First-principles data

1. Ti2InN MAX phase: r²SCAN density of states at the Fermi level 0.56 per eV per atom